First-principles data

An O atom (neighbours Zn at 2.03 Å (which has 4 O), Zn at 2.03 Å (4 O), In at 2.12 Å (5 O), In at 2.21 Å (5 O)) in indium zinc oxide (amorphous, 1 In per 1 Zn) (defect-free, quenched sample 7) was studied in DFT-r2SCAN (remark: not checked against measurements; a learned potential made the glass), where its initial-state O 1s core-level shift (CLS) from the mean O binding energy in the defect-free film equals 0.42 eV.
Within r2SCAN molecular dynamics, the recoil ejection of H from the surface of HBr/Si(100) at a coverage of 6.8 HBr per nm² (starting from the clean p(2×2) buckled-dimer surface) (kick along the outward normal to the H atom, which has 1 H-Si bond to the surface and lies 1.61 Å below the highest atom, 1.18 nm² cell at 0 K, one trajectory after a recoil of 4.032 eV) is found to have a local magnetic moment in the atomic spheres of the H at 31.17 fs of 0.38 μ_B.
Within DFT-r2SCAN, a missing Si atom close to the Si₃N₄/Si(001) heterointerface (9.3 Å into the Si from interface 1, at a site bonded to 4 Si) (remark: one site in one model; a nearby site is lower; a lower state of another sort isn't counted; the same calculation in HSE06 missed its lab check) is found to have a trap energy E_T − E_V for the +1/0 transition, referenced to the Si valence band of 0.09 eV.
Within HSE06 on r2SCAN geometries, a Zn atom (bonded to 5 O; to 4 O without the defect; 2.62 Å from the defect) (the lower in coupling of 2 such) at interstitial H (charge +1; as a hydroxyl; nearest metals Ga at 2.3 Å, Zn at 2.6 Å, Zn at 2.6 Å, Ga at 3.0 Å and Zn at 3.3 Å) in amorphous Ga-Zn oxide (Ga:Zn = 2:1) (remark: such values missed their lab check; a learned potential made the glass) is found to have a C_Q(⁶⁷Zn) of 9.4 MHz.
the reaction Ir(CH2CHCH2)3* → Ir(CH2CHCH2)2(CH2CCH2)* + H* on Ir(111) precovered with 3.7 NH per nm² (1.61 nm² cell) was studied in rev-vdW-DF2 (remark: this method missed its lab check on clean surfaces' barriers; counts from the reactant's rearranged layer; the top may be too high, as its layer is in a higher form than the reactant's; the search may have missed a lower arrangement of the layer; the barrier may be too low, as DFT didn't follow the whole path; any barrier to entering the layer is left out), where its E_a,app (from the gas-phase reactant) equals -0.42 eV.
the formation of NiCl and GeH₃Cl from NiCl₂ and GeH₃ via gas-phase abstraction was studied in transition-state theory with Eckart tunneling on r2SCAN-D4//ωB97X-D3(BJ) (remark: not checked against measurements; in ωB97M-V at 300 °C it's limited by collisions, so only an upper bound; overstated, as the saddle lies below the reactants), where its log₁₀[k_∞(100 °C)/(cm³ molec⁻¹ s⁻¹)] equals -10.1, its log₁₀[k_∞(200 °C)/(cm³ molec⁻¹ s⁻¹)] equals -10.0, its log₁₀[k_∞(300 °C)/(cm³ molec⁻¹ s⁻¹)] equals -9.9 and its log₁₀[k_∞(400 °C)/(cm³ molec⁻¹ s⁻¹)] equals -9.8.
Within DFT-r2SCAN, a substitutional Ca impurity at the Ni site in dinickel silicide (Ni₂Si) in No. 62 (the lowest of the inequivalent sites, rich limits set by the pure elements or spontaneous vacancies, ignoring other compounds) (remark: not checked against measurements) is found to have a solution energy of Ca under Ni-rich conditions, relative to bulk Ca of 2.79 eV and a solution energy of Ca under Si-rich conditions, relative to bulk Ca of 2.00 eV.
Within transition-state theory on RPBE with rev-vdW-DF2's prefactor, a single Hf adatom on bare TiN(111), ending in Ti (remark: the same calculation in r2SCAN+rVV10 missed its lab check on barriers; the program warned about an electronic state; the slab's magnetism may be an artefact; only a scale, as the barrier is under 3 kT) is found to have a single-path hopping rate in the most favourable direction at 400 °C of 9.1e+10 s⁻¹.
Within DFT-r2SCAN, substitutional Cl on the O site in the Mo(110)/m-HfO₂(010)/Mo(110) metal–insulator–metal stack (9.9 Å from the electrode's outer plane at interface 1, in the monoclinic HfO2, at a site bonded to 3 Hf, 9.4×10¹³ per cm²) (remark: one site in one model; not checked against measurements) is found to have a defect formation energy, E_F set by the metal electrode, μ from the total energies of the Cl₂ and O₂ molecules of 5.20 eV.
the gas-phase protolysis Mo((CH3)3CN)2(N(CH3)2)2 + CH3CH(CH3)OH → Mo(CH3CH(CH3)O)((CH3)3CN)2(N(CH3)2) + HN(CH3)2 was studied in PW6B95-D3(BJ)//ωB97X-D3(BJ) (remark: the same calculation in ωB97M-V missed its lab check on transition metals' reaction enthalpies), where its molar reaction enthalpy Δ_rH at T = 298 K equals -35.7 kJ/mol.
A substitutional Ir impurity at the Nb site in ferroelectric lithium niobate was studied in r2SCAN with HSE06 band edges (remark: spin-orbit coupling matters here, and is left out; less sure for a partly filled d or f shell; the host's gap is unsure), where its donor level (0/+) above E_v equals 2.47 eV, its donor level (0/+) below E_c equals 2.56 eV, its acceptor level (−/0) above E_v equals 2.77 eV, its acceptor level (−/0) below E_c equals 2.26 eV, its double acceptor level (2−/−) above E_v equals 3.05 eV and its double acceptor level (2−/−) below E_c equals 1.98 eV.
A substitutional Tc impurity at the Ti site in rutile (titanium dioxide) (charge -1, spin 1, about D2h symmetry, nucleus: O with 3 Ti at 1.92 to 2.02 Å, 3.5 Å from the atom with the most spin, mean of 4 alike) was studied in r2SCAN on HSE06 geometries, where its e²qQ/h for ¹⁷O equals 1.44 MHz and its net unpaired spin inside the atomic Voronoi polyhedron equals -0.001 electrons.
A substitutional Ga impurity at the In site paired with a vacant In site in bixbyite indium(III) oxide in No. 206 (on the In site with 6 O neighbours at a mean 2.19 Å and the In site with 6 O neighbours at a mean 2.19 Å, net spin 2 μB at charge +1 and 1 μB at charge 0) was studied in DD-r2SCAN (remark: the same atoms are lower as another defect), where its mass-weighted displacement ΔQ between charge states +1 and 0 equals 3.03 amu^½ Å and its largest atom displacement on changing charge state, +1/0 equals 0.17 Å.
solid In(C13H25N2)(C4H9)2 (C13H25N2 has SMILES CC(=CC(C)=NC(C)(C)C)[N-]C(C)(C)C, C4H9 has SMILES [CH2-]C(C)C) (molecular crystal, space group P21/c, 4 formula units per primitive cell, hypothetical packing copied from the Al analogue) was studied in rev-vdW-DF2 (remark: this method missed its lab check on differences between like compounds; this functional's sublimation energies depend on the pseudopotentials), where its static sublimation energy without vibrational contributions equals 136.3 kJ/mol, its approximate solid-to-gas enthalpy change at 298 K (static energy change − 2RT) equals 131.4 kJ/mol, its energy cost of breaking up the lattice into free molecules without geometry relaxation equals 141.4 kJ/mol and its monomer relaxation energy E(optimized) − E(crystal geometry) equals -5.1 kJ/mol.
Within DFT-r2SCAN, an H atom (of a hydroxyl; nearest O at 0.973 and 2.26 Å; its O has Zn at 2.25 Å (which has 4 O), In at 2.25 Å (4 O), In at 2.40 Å (6 O)) at interstitial H (charge -1; as a hydroxyl; nearest metals Zn at 2.5 Å, Zn at 2.7 Å, In at 2.8 Å, In at 2.8 Å and In at 2.9 Å) in indium zinc oxide (amorphous, 5 In per 1 Zn) (remark: such values missed their lab check, which had only other elements; a learned potential made the glass; it may ionize in a larger cell; metals trap two of the electrons, and in HSE06 such forms are almost never as stable as charge +1) is found to have a ²H quadrupole coupling constant C_Q of 0.283 MHz and an electric field gradient asymmetry parameter of 0.03.
Within r2SCAN+rVV10, Ti(OiPr)4 adsorbed on Ge(100)-(2×1), with one OH and one H on each dimer, and every OH on the same side of the row (coverage 0.39 per nm², intact) (remark: not checked against measurements; at best metastable, as a reacted form is lower in r2SCAN+rVV10) is found to have an adsorption energy (negative if bound) of -1.18 eV.
A Ga atom (bonded to 5 O; 3.93 Å from the defect) at an O vacancy holding one H (charge +1; as H on metal; the missing O was bonded to 2 In and 2 Ga; nearest metals Ga at 1.8 Å, Ga at 2.1 Å, In at 2.5 Å, In at 2.6 Å and In at 3.6 Å) in amorphous In-Ga-Zn-O (In:Ga:Zn = 3:2:1) was studied in LAK on r2SCAN geometries (remark: such values missed their lab check; a learned potential made the glass), where its ⁷¹Ga quadrupolar coupling constant C_Q equals -6.6 MHz.
the elementary step CH₃CHCH₂N(CH₃)CH₃* → CH₃CHCHN(CH₃)CH₃* + H* on the Al/Cu-terminated θ-CuAl₂(101) surface was studied in harmonic transition-state theory on RPBE//rev-vdW-DF2, where its log10 of the forward rate coefficient in s⁻¹ at 200 °C equals 6.3, its log10 of the forward rate coefficient in s⁻¹ at 300 °C equals 7.7, its log10 of the forward rate coefficient in s⁻¹ at 400 °C equals 8.8 and its log10 of the reverse rate constant in s⁻¹ at 300 °C, per site at unit coverages equals 7.0.
A substitutional Zn impurity at the Al site paired with a vacant Al site in wurtzite aluminum nitride (net spin 3 μB at charge +1 and 2 μB at charge 0) was studied in DFT-r2SCAN (remark: the same atoms are lower as another defect; the spin is unsure; may be a broken-symmetry spin state; such energies were too low in their lab check), where its vertical emission energy for radiative electron capture at charge state +1 equals 4.31 eV and its vertical optical ionization energy, hole to the valence band, initial charge state +1 equals 0.60 eV.
A substitutional N impurity at the O site paired with a vacant Sc site in C-type scandia (charge -3, C1 symmetry, further mode above the host's phonon bands: the highest of 2 calculated, largest on an O with 3 Sc as neighbours) was studied in DFT-r2SCAN (remark: the defect has a further local mode, which wasn't calculated), where its mode frequency (harmonic) equals 5504 cm⁻¹.
An O atom (neighbours Zn at 1.96 Å (which has 4 O), Zn at 1.97 Å (4 O), Zn at 1.97 Å (4 O), Zn at 2.00 Å (4 O)) in amorphous Ga-Zn oxide (Ga:Zn = 1:5) (defect-free, quenched sample 7, rearranged to a lower form, 1 eV broadening, energy scale calibrated to ZnO's measured peak) was studied in r2SCAN with a full core hole (remark: such values missed their lab check; a learned potential made the glass), where its rising-edge energy at 0.25 Mb in the O K-edge absorption spectrum equals 532.08 eV, its O K-edge XAS centroid (528–548 eV) equals 538.59 eV, its O K-edge NEXAFS peak position (1st of 3) equals 533.9 eV, its O K-edge absorption peak energy (2nd of 3 peaks) equals 537.4 eV and its O K-edge XANES peak position (peak 3 of 3) equals 540.8 eV.
Within DFT-r2SCAN, an O atom (bonded to 3 In; 2.85 Å from the defect) at interstitial H (charge -1; as a hydroxyl; nearest metals In at 2.5 Å, In at 2.6 Å, In at 2.8 Å, In at 3.0 Å and In at 3.3 Å) in indium gallium oxide (amorphous, 3 In per 1 Ga) (remark: such values missed their lab check; a learned potential made the glass; it may ionize in a larger cell; metals trap two of the electrons, and in HSE06 such forms are almost never as stable as charge +1) is found to have a ¹⁷O quadrupole coupling C_Q (eQV_zz/h) of 4.54 MHz and an electric field gradient asymmetry parameter of 0.53.
An O atom (bonded to 1 In, 1 Ga and 1 Zn at 1.87 to 2.06 Å) in amorphous In-Ga-Zn oxide (In:Ga:Zn = 2:1:3) (defect-free, quenched sample 4) was studied in r2SCAN with semicore states (remark: such values missed their lab check; a learned potential made the glass), where its ¹⁷O quadrupole coupling C_Q (eQV_zz/h) equals 6.15 MHz.
gaseous Zn(SMe) (name: (methanethiolato)zinc) was studied in binary-encounter-Bethe (BEB) theory on G0W0 levels//ωB97X-D3(BJ) (remark: this method missed its lab check), where its peak total electron-impact ionisation cross-section equals 11.0 Å².
A substitutional Ag impurity at the Zr site in monoclinic zirconium dioxide (charge +2, spin 1/2, about C1 symmetry, nucleus: Zr with 7 O at 2.03 to 2.28 Å, 2.17 Å from the atom with the most spin) was studied in DFT-HSE06 (remark: a lower, rearranged state exists; the isotropic part is numerically unsure by about 3 MHz; the isotropic part lacks core polarization), where its ⁹¹Zr hyperfine interaction tensor eigenvalue closest to zero equals 11.0 MHz, its ⁹¹Zr hyperfine interaction tensor eigenvalue of second-largest magnitude equals 12.1 MHz and its A(⁹¹Zr) principal value (largest in magnitude) equals 12.6 MHz.
Within ωB97M-V//ωB97X-D3(BJ), gaseous SbH(OtBu) (name: (tert-butoxo)hydridoantimony) (remark: not checked against measurements) is found to have an electron affinity E(optimized neutral) − E(optimized anion) of 1.25 eV.
gas-phase electron-impact dissociative ionization of MoF₅(hmds) to MoF₅⁺ + hmds, with 2 electrons outgoing (hmds: bis(trimethylsilyl)amido) was studied in ωB97M-V//ωB97X-D3(BJ) (remark: not checked against measurements), where its 0 K thermochemical threshold energy equals 12.55 eV.
Within HISS, a near-interface O vacancy at SiO₂ on fully relaxed Si₀.₂₅Ge₀.₇₅(001) (0.1 Å into the Si0.25Ge0.75 from interface 1, total charge 0, reaction: Si-Si + H2 → Si-H + H-Si) (remark: one path at one site in one model; may include a change elsewhere in the stack; not checked against measurements) is found to have an E_TS − E_FS of 2.35 eV.
A B atom (bonded to 4 H and B; 2.5 Å above the adsorbate-free surface's top heavy atom) of intact adsorbed B2H6 on fluorine-terminated m-HfO₂(001) with a bridging F density of 7.6 nm⁻² (coverage 0.95 per nm²) was studied in HSE06 ΔSCF on r2SCAN+rVV10 geometries (remark: its lab check passed, but had no case like this; one of several forms of this termination; the surface is metastable, as it has a lower form; at best metastable, as a reacted form is lower), where its B 1s binding energy (referenced to the vacuum level of the adsorbate-free surface, calibrated to one measured line) equals 196.01 eV.
(CH₃)₂NNH₂* → CH₃N(CH₂)NH₂* + H* on Ru(0001) with 1.3 1,5-cyclooctadiene molecules per nm² preadsorbed (1.59 nm² cell, cod: 1,5-cyclooctadiene) was studied in RPBE//rev-vdW-DF2, where its activation barrier relative to the adsorbed reactant equals 0.74 eV.
Within r2SCAN+rVV10, Co at an interstitial site in trigonal tellurium in No. 152 is found to have a QTAIM charge of the Co atom with the defect in the +1 charge state of 0.36 e and a QTAIM charge of the Co atom with the defect in the 0 charge state of 0.21 e.
An O atom (bonded to 1 Ga at 1.80 Å and 2 Zn at 1.91 to 2.00 Å; 0.8 Å from the defect's centre; 2.6 Å into the amorphous InGaZn4O7 from the interface) at an O vacancy (charge +2; 2.0 Å into the amorphous InGaZn4O7 from the interface) in a stack of a-HfO₂ on a-InGaZn₄O₇ was studied in PBEsol ΔSCF on HSE06 geometries (remark: atoms' shifts narrowly missed their lab check; one small model of the interface; includes a wider rearrangement of the stack; atoms move off their sites), where its O 1s core-level shift relative to the same atom in the defect-free structure equals 0.25 eV, its O 1s core-level shift in the initial-state approximation, with respect to the same atom in the absence of the defect equals 0.09 eV and its final-state (screening) contribution to the O 1s binding energy shift relative to the same atom in the defect-free structure equals 0.16 eV.